Simulation summary

Within DFT-PBEsol, wurtzite-structure AlN containing 8.33 at.% magnesium and 8.33 at.% titanium relative to total cations (fully relaxed, single Al40Mg4Ti4N48 SQS) (remark: the same calculation in r2SCAN+rVV10 missed its lab check) is found to have a basal-plane high-frequency permittivity ε_∞,11, 3 ∥ c of 4.99 and an ε_∞,∥ of 5.38.